Pd2IrS2 [Ibam, orthorhombic] | DFT (r2SCAN) | 5d-projected local density of states at the Fermi level per eV per iridium atom 0.41 | 4d-projected local density of states at the Fermi level per eV per palladium atom 0.34 | 3p-projected local density of states at the Fermi level per eV per sulfur atom 0.26
CeUZn2Sb2O2 [P4mm, tetragonal] | DFT (r2SCAN) | 5d-projected local density of states at the Fermi level per eV per cerium atom 0.019 | 4f-projected local density of states at the Fermi level per eV per cerium atom 0.053 | 6d-projected local density of states at the Fermi level per eV per uranium atom 0.036 | 5f-projected local density of states at the Fermi level per eV per uranium atom 0.31 | 3d-projected local density of states at the Fermi level per eV per zinc atom 0.00 | 5s-projected local density of states at the Fermi level per eV per antimony atom 0.00
Pt13B2 [P-1, triclinic] | DFT (r2SCAN) | 5d-projected local density of states at the Fermi level per eV per platinum atom 0.55 | 2p-projected local density of states at the Fermi level per eV per boron atom 0.14
AgZnIn4 [P4/mmm] | DFT (r2SCAN) | 4d-projected local density of states at the Fermi level per eV per silver atom 0.054 | 3d-projected local density of states at the Fermi level per eV per zinc atom 0.012 | 5s-projected local density of states at the Fermi level per eV per indium atom 0.11 | 5p-projected local density of states at the Fermi level per eV per indium atom 0.36
ErNiGe3 [Cmmm] | DFT (r2SCAN) | 5d-projected local density of states at the Fermi level per eV per erbium atom 0.41 | 3d-projected local density of states at the Fermi level per eV per nickel atom 0.27 | 4s-projected local density of states at the Fermi level per eV per germanium atom 0.023 | 4p-projected local density of states at the Fermi level per eV per germanium atom 0.14
Ti5Mn3 [P4/mmm, tetragonal] | DFT (r2SCAN) | 3d-projected local density of states at the Fermi level per eV per titanium atom 0.51 | 3d-projected local density of states at the Fermi level per eV per manganese atom 0.72
MgRhPdAl [F-43m] | DFT (r2SCAN) | 4d-projected local density of states at the Fermi level per eV per rhodium atom 0.52 | 4d-projected local density of states at the Fermi level per eV per palladium atom 0.29 | 3p-projected local density of states at the Fermi level per eV per aluminum atom 0.43
Li2Sb [P-62c, hexagonal] | DFT (r2SCAN) | 5s-projected local density of states at the Fermi level per eV per antimony atom 0.007 | 5p-projected local density of states at the Fermi level per eV per antimony atom 0.44
Hf6CoSi2 [P-62m, hexagonal] | DFT (r2SCAN) | 5d-projected local density of states at the Fermi level per eV per hafnium atom 0.90 | 3d-projected local density of states at the Fermi level per eV per cobalt atom 0.83 | 3p-projected local density of states at the Fermi level per eV per silicon atom 0.23
Ca2Pd3CuSb4 [P-4m2, tetragonal] | DFT (r2SCAN) | 3d-projected local density of states at the Fermi level per eV per calcium atom 0.19 | 4d-projected local density of states at the Fermi level per eV per palladium atom 0.25 | 3d-projected local density of states at the Fermi level per eV per copper atom 0.13 | 5s-projected local density of states at the Fermi level per eV per antimony atom 0.044 | 5p-projected local density of states at the Fermi level per eV per antimony atom 0.42
NbVRhPt [Pmmm, orthorhombic] | DFT (r2SCAN) | 4d-projected local density of states at the Fermi level per eV per niobium atom 0.73 | 3d-projected local density of states at the Fermi level per eV per vanadium atom 1.03 | 4d-projected local density of states at the Fermi level per eV per rhodium atom 0.31 | 5d-projected local density of states at the Fermi level per eV per platinum atom 0.20
LaRuZn2 [C2/c, monoclinic] | DFT (r2SCAN) | 5d-projected local density of states at the Fermi level per eV per lanthanum atom 0.69 | 4f-projected local density of states at the Fermi level per eV per lanthanum atom 0.087 | 4d-projected local density of states at the Fermi level per eV per ruthenium atom 0.52 | 3d-projected local density of states at the Fermi level per eV per zinc atom 0.010
ScIr2Ga2 [P4/mbm, tetragonal] | DFT (r2SCAN) | 3d-projected local density of states at the Fermi level per eV per scandium atom 0.74 | 5d-projected local density of states at the Fermi level per eV per iridium atom 0.33 | 4s-projected local density of states at the Fermi level per eV per gallium atom 0.017 | 4p-projected local density of states at the Fermi level per eV per gallium atom 0.19
NiInTiS3 [P21/m, monoclinic] | DFT (r2SCAN) | 3d-projected local density of states at the Fermi level per eV per nickel atom 1.19 | 5s-projected local density of states at the Fermi level per eV per indium atom 0.17 | 5p-projected local density of states at the Fermi level per eV per indium atom 0.044 | 3d-projected local density of states at the Fermi level per eV per titanium atom 0.42 | 3p-projected local density of states at the Fermi level per eV per sulfur atom 0.28
Sc6Zn2In [Immm, orthorhombic] | DFT (r2SCAN) | 3d-projected local density of states at the Fermi level per eV per scandium atom 0.89 | 3d-projected local density of states at the Fermi level per eV per zinc atom 0.015 | 5s-projected local density of states at the Fermi level per eV per indium atom 0.015 | 5p-projected local density of states at the Fermi level per eV per indium atom 0.16
Y5SnS4 [I4/m, tetragonal] | DFT (r2SCAN) | 4d-projected local density of states at the Fermi level per eV per yttrium atom 0.57 | 5s-projected local density of states at the Fermi level per eV per tin atom 0.006 | 5p-projected local density of states at the Fermi level per eV per tin atom 0.20 | 3p-projected local density of states at the Fermi level per eV per sulfur atom 0.063
CeCu2Al5 [Immm] | DFT (r2SCAN) | 5d-projected local density of states at the Fermi level per eV per cerium atom 0.51 | 4f-projected local density of states at the Fermi level per eV per cerium atom 0.54 | 3d-projected local density of states at the Fermi level per eV per copper atom 0.068 | 3p-projected local density of states at the Fermi level per eV per aluminum atom 0.18
LaHfZrN3 [P21/m, monoclinic] | DFT (r2SCAN) | 5d-projected local density of states at the Fermi level per eV per lanthanum atom 0.32 | 4f-projected local density of states at the Fermi level per eV per lanthanum atom 0.13 | 5d-projected local density of states at the Fermi level per eV per hafnium atom 0.63 | 4d-projected local density of states at the Fermi level per eV per zirconium atom 0.45 | 2p-projected local density of states at the Fermi level per eV per nitrogen atom 0.10
Pu3Cl3F5 [P-62m, hexagonal] | r2SCAN+U | 6d-projected local density of states at the Fermi level per eV per plutonium atom 0.027 | 5f-projected local density of states at the Fermi level per eV per plutonium atom 3.02 | 3p-projected local density of states at the Fermi level per eV per chlorine atom 0.026 | 2p-projected local density of states at the Fermi level per eV per fluorine atom 0.023
BaSrZn2Ge2 [P-3m1, trigonal] | DFT (r2SCAN) | 5d-projected local density of states at the Fermi level per eV per barium atom 0.44 | 4d-projected local density of states at the Fermi level per eV per strontium atom 0.16 | 3d-projected local density of states at the Fermi level per eV per zinc atom 0.005 | 4s-projected local density of states at the Fermi level per eV per germanium atom 0.002 | 4p-projected local density of states at the Fermi level per eV per germanium atom 0.14
BaYNiSe3 [Cmcm, orthorhombic] | r2SCAN+rVV10 | 5d-projected local density of states at the Fermi level per eV per barium atom 0.029 | 4d-projected local density of states at the Fermi level per eV per yttrium atom 0.095 | 3d-projected local density of states at the Fermi level per eV per nickel atom 0.95 | 4p-projected local density of states at the Fermi level per eV per selenium atom 0.067
Mg3Co2Ga3 [Pnma] | DFT (r2SCAN) | 3d-projected local density of states at the Fermi level per eV per cobalt atom 0.78 | 4s-projected local density of states at the Fermi level per eV per gallium atom 0.041 | 4p-projected local density of states at the Fermi level per eV per gallium atom 0.32
Nb2Co4P3 [P-62m, hexagonal] | DFT (r2SCAN) | 4d-projected local density of states at the Fermi level per eV per niobium atom 0.60 | 3d-projected local density of states at the Fermi level per eV per cobalt atom 0.38 | 3p-projected local density of states at the Fermi level per eV per phosphorus atom 0.072
In4BiTe2 [I41/amd, tetragonal] | r2SCAN+rVV10 | 5s-projected local density of states at the Fermi level per eV per indium atom 0.21 | 5p-projected local density of states at the Fermi level per eV per indium atom 0.24 | 6s-projected local density of states at the Fermi level per eV per bismuth atom 0.062 | 6p-projected local density of states at the Fermi level per eV per bismuth atom 0.49 | 5s-projected local density of states at the Fermi level per eV per tellurium atom 0.028 | 5p-projected local density of states at the Fermi level per eV per tellurium atom 0.25